crystal & symmetry & system & method & remark & result & experimental value \\
\hline
Pu$_{2}$TaRh$_{9}$ & P$\bar{3}$m1, #164 & - & mBEEF & doubtful: it includes the strain energy of another functional's geometry & formation energy -0.3 eV per atom & - \\
Ir$_{4}$CoAl$_{5}$ & P4/mmm, #123 & (101) surface, slab thickness = 11.6 Å & BEEF-vdW & doubtful: the cells may be in different spin or electronic states, so their differences needn't come from the stated change & magnetic moment 0.0 μB per atom & - \\
ordered YTe$_{0.5}$S$_{0.5}$ & P6$_{3}$/mmc, #194 & (11$\bar{2}$0) surface, slab thickness = 4.0 Å & r2SCAN & - & mean distance to the nearest neighbour 2.734 Å; distance between the film's outermost nuclei 3.461 Å; shortest distance between two atoms 2.636 Å & - \\
Mg$_{2}$GdNi$_{9}$ & R$\bar{3}$m, #166 & - & r2SCAN & - & density of states within about 0.4 eV of the Fermi level 0.879 states/eV per atom; spin polarisation near the Fermi level -38.55 %; largest spin moment on one atom 6.755 μB & - \\
Sc$_{3}$PdO & I4/mcm, #140 & (100) surface, slab thickness = 9.0 Å & PBEsol & - & surface energy 1.5 J/m² & - \\
Li$_{2}$O & P4$_{2}$/mnm, #136 & (100) surface, slab thickness = 10.7 Å & HSE06 & - & calculated band gap 3.3 eV & bulk Li2O (Fm-3m): band gap 8.0 eV (single crystal) \\
CaH$_{2}$ & Fm$\bar{3}$m, #225 & - & HSE06 & - & calculated band gap 1.1 eV & - \\
B19 MoRh & Pmma & (100) surface, 13.1 Å film & r2SCAN & - & density of states within about 0.2 eV of the Fermi level 0.776 states/eV per atom & - \\
Cs2NiCl5 & I4mm & - & r²SCAN+rVV10 & - & formation energy -1.6 eV per atom & - \\
Cr$_{2}$Ta$_{2}$C$_{3}$ & C2/m, #12 & (001) surface, slab thickness = 9.7 Å & LDA & - & density of states within about 0.2 eV of the Fermi level 0.592 states/eV per atom; spin polarisation near the Fermi level -16.02 %; largest spin moment on one atom 0.827 μB & - \\
AcTlSe$_{2}$ & R$\bar{3}$m, #166 & - & HSE06 & - & formation energy -1.6 eV per atom & - \\
RbNaHg2Br6 & R-3 & (11-20) surface, 10.7 Å film & mTASK & - & ionization energy 7.2 eV & - \\